Calculated properties

Crystal; System; Functional; Remark; Result
a-SiO2 (4.1 OH/nm²); "etch step (*O)SiF3 + Cl2(g) → *OCl + SiClF3(g) (Cl2 breaking the last Si-O back bond; once the site has reacted with 1 HF), reacting Si initially has nearest neighbors F at 1.56, 1.57 and 1.58 Å and O at 1.59 Å and loses its bond to the one at 1.59 Å, 1.45 nm² cell"; r2SCAN+rVV10; "one patch of a glass that a learned potential made; one site of one small amorphous model; the surface is metastable, as it has a lower form"; "zero-point vibrational energy (ZPVE) correction to the barrier height from the adsorbed state -0.02 eV; zero-point energy difference, transition state minus isolated reactants -0.01 eV; ZPE correction to E_ads (before reaction) 0.02 eV; ZPE contribution to the overall reaction energy (reactants and products both separated) -0.02 eV"
Ge(100)-(2×1) with H-Ge-Ge-H surface dimers; reaction Ge-H* + GaMe3 → Ge-GaMe2* + CH4 (ligand exchange on a hydrogen-ended surface), slab model with a 1.28 nm² lateral cell; r2SCAN+rVV10; -; "ZPE(TS) − ZPE(adsorbed state) -0.02 eV; zero-point vibrational contribution to the energy of the activated complex, relative to the separated reactants 0.03 eV; ΔZPE_ads before reaction 0.04 eV; ΔE_ZPE of the overall reaction, from separated reactants to separated products 0.10 eV"